Calculated properties

Compound	Space group	System	Theory	Remark	Result
Ga2NbV2	P4/mbm	-	DFT-r2SCAN	-	density of states within about 0.4 eV of the Fermi level 0.552 states/eV per atom
rock-salt ScP	Fm-3m	neutral P vacancy, 32-atom cell, P-rich	DFT-HSE06	doubtful: it includes the strain energy of another functional's geometry	defect formation energy 3.15 eV
Mo4TaTi	Cmmm	(100) facet, d_slab = 4.4 Å	PET-OMAD-S (machine-learned potential)	-	surface energy 2.71 J/m²
ZnHgBeTe3	Imm2	-	PET-OMat-S+D3(BJ) (machine-learned potential)	-	volume 28.0 Å³ per atom
Ca2Pd2Bi	C2/c	(100) surface, 14.6 Å film	DFT-PBEsol	-	density of states within about 0.2 eV of the Fermi level 0.329 states/eV per atom
Sc3Y3P2As3Sb	Cm	-	HISS+SOC	-	calculated band gap 0.00 eV
SnHf4S3Se7	P3m1	-	r2SCAN+D3(BJ)	-	energy of formation -1.41 eV per atom
yttrium orthovanadate (YVO4)	C2/c	W substituting for Y (W_Y), 1 in every 4 substituted	DFT-r2SCAN	-	substitution energy 7.58 eV
CuBSe2	Pna21	(010) surface, 11.0 Å film	DFT-HSE06	-	calculated smallest direct gap 2.865 eV
In3AuPd5	P6_3/mcm	Cu substituting for Pd (Cu_Pd) (14-fold site), 1 in every 20 substituted	PET-MAD-S 1.6 (machine-learned potential)	-	substitution energy 0.81 eV
Mg4Cd4S2AsTe5	C2	far pair	DFT-HSE06	-	calculated widest gap near the Fermi level 1.057 eV; calculated gap between filled and empty levels 0.514 eV; net spin moment of the cell 2 μB; largest spin moment on one atom 0.335 μB
Ru3Ga2Al	Cmmm	(010) surface, 12.7 Å film	BLYP	-	work function 4.15 eV